Computed values

cubic TiIrRhCd in F-43m; PET-MAD-S 1.6 (machine-learned potential); energy of formation -0.54 eV/atom
cubic Ta7Ru in Im-3m; PET-OMat-S (machine-learned potential); energy of formation -0.12 eV/atom
tetragonal AlAsS4 in I-4; SCAN+rVV10; energy of formation -0.58 eV/atom
hexagonal VCrPt6 in P-6m2; DFT-HSE06; energy of formation -0.42 eV/atom
tetragonal Co2Ir in I4/mcm; MACE-MPA-0 (machine-learned potential); energy of formation 0.41 eV/atom
Li2V2Se3S in P3m1; optB88-vdW (remark: doubtful: it includes the strain energy of another functional's geometry); energy of formation -1.06 eV/atom
trigonal ordered Cd0.5Hg0.5S0.5Te0.5 in P3m1; WC (remark: doubtful: it includes the strain energy of another functional's geometry); energy of formation -0.29 eV/atom
rhombohedral Pb2SnHg2S5 in R3m; DFT-PBEsol; energy of formation -0.34 eV/atom